Computed values

A neutral vacant sodium site (Va_Na) (site 1 of 2) in BiTlNa2I6 (space group R3) (30-atom cell, from the pure elements) was studied in SevenNet-l3i5 (machine-learned potential), where its defect formation energy equals 2.3 eV.
Within HSE06, neutral interstitial hydrogen (H_i) in melilite-type CoBa2Ge2O7 (24-atom cell, from the pure elements) (remark: doubtful: it includes the strain energy of another functional's geometry) is found to have a defect formation energy of 2.0 eV.
Within PBEsol, a neutral Cr vacancy in C15 ZrCr2 (space group Fd-3m) (24-atom cell, Cr-rich) is found to have a defect formation energy of 3.5 eV.
A neutral vacant platinum site (Va_Pt) (site 2 of 2) in Pt4Cr (space group C2/m) (30-atom cell, Cr-rich) was studied in r²SCAN, where its defect formation energy equals 0.9 eV.
Within rVV10, a neutral vacant hafnium site (Va_Hf) (next to 6 Te) in ZrHfSe2Te2 (space group P3m1) (48-atom cell, from the pure elements) (remark: doubtful: the cell, or its vacuum, may be too small for this result) is found to have a defect formation energy of 3.9 eV.
Neutral interstitial chlorine (Cl_i) in β-technetium trichloride (32-atom cell, Cl-rich) was studied in HSE06 (remark: doubtful: it includes the strain energy of another functional's geometry), where its defect formation energy equals 2.8 eV.
Within PBEsol, a neutral Sn vacancy in Ag3CuCo2Sn2 (space group R-3m) (32-atom cell, from the pure elements) is found to have a defect formation energy of 2.3 eV.
Within HSE06, a neutral As interstitial in Ga8As7Sb (space group P3m1) (48-atom cell, from the pure elements) is found to have a defect formation energy of 3.1 eV.
Within vdW-DF-cx, neutral antisite nickel on the platinum sublattice (Ni_Pt) in Al6Ni5Pt (space group P4/mmm) (48-atom cell, from the pure elements) (remark: doubtful: it includes the strain energy of another functional's geometry) is found to have a defect formation energy of 0.4 eV.
A neutral vacant carbon site (Va_C) (next to 3 Hf and 3 Nb) in Nb3TaHf2C6 (space group P-3m1) (48-atom cell, from the pure elements) was studied in r²SCAN (remark: doubtful), where its defect formation energy equals 1.1 eV.
Within HSE06, a neutral H interstitial in Sc4CdZnO8 (space group F-43m) (28-atom cell, from the pure elements) (remark: doubtful: it includes the strain energy of another functional's geometry) is found to have a defect formation energy of 2.5 eV.
Within MS1, a neutral Bi vacancy in SrGaBi (space group Pnma) (24-atom cell, from the pure elements) (remark: doubtful: it includes the strain energy of another functional's geometry) is found to have a defect formation energy of 1.6 eV.
A neutral N interstitial in Hf3Zr4TiN8 (space group Cm) (48-atom cell, from the pure elements) was studied in r²SCAN, where its defect formation energy equals 2.7 eV.
A neutral vacant gallium site (Va_Ga) in Ga4InCuO8 (space group F-43m) (28-atom cell, from the pure elements) was studied in r2SCAN+rVV10 (remark: doubtful: it includes the strain energy of another functional's geometry), where its defect formation energy equals 5.2 eV.
Neutral antisite rhodium on the yttrium sublattice (Rh_Y) in Rh3Sc2Y (space group P4/mmm) (24-atom cell, from the pure elements) was studied in r²SCAN, where its defect formation energy equals 1.9 eV.
Within vdW-DF-cx, neutral interstitial hydrogen (H_i) in Ir7Zr (space group Fm-3m) (32-atom cell, Ir-rich) (remark: doubtful: it includes the strain energy of another functional's geometry) is found to have a defect formation energy of 0.4 eV.
A neutral vacant arsenic site (Va_As) (next to 4 Ga) in Ga3InP2As2 (space group P3m1) (32-atom cell, from the pure elements) was studied in PBEsol, where its defect formation energy equals 3.0 eV.
A neutral vacant nitrogen site (Va_N) in FeMgCs2C6N6 (space group Fm-3m) (32-atom cell, from the pure elements) was studied in PBEsol, where its defect formation energy equals 5.4 eV.
Within r2SCAN-L, a neutral vacant palladium site (Va_Pd) in AgAuPdLa (space group R3m) (32-atom cell, from the pure elements) (remark: doubtful: it includes the strain energy of another functional's geometry) is found to have a defect formation energy of 0.8 eV.
Within PBEsol, a neutral Ir vacancy in MgSc4Ir2Cu (space group R-3m) (32-atom cell, from the pure elements) is found to have a defect formation energy of 3.2 eV.
Within vdW-DF-cx, neutral interstitial tantalum (Ta_i) in TaMoS2Se2 (space group P-6m2) (24-atom cell, from the pure elements) (remark: doubtful: it includes the strain energy of another functional's geometry) is found to have a defect formation energy of 0.2 eV.
Within AM05, a neutral vacant nickel site (Va_Ni) (next to 4 Co, 4 Fe and 4 Ni) in Ni4PtCo2Fe (space group Pmmm) (32-atom cell, from the pure elements) (remark: doubtful: it includes the strain energy of another functional's geometry) is found to have a defect formation energy of 2.6 eV.
Within SevenNet-l3i5 (machine-learned potential), a neutral vacant oxygen site (Va_O) (site 1 of 2) in Ti8Sr7BaO24 (space group Pm-3m) (40-atom cell, from the pure elements) is found to have a defect formation energy of 5.0 eV.
A neutral H interstitial in La2ZnGa2 (space group C2/m) (30-atom cell, from the pure elements) was studied in PBEsol, where its defect formation energy equals -0.9 eV.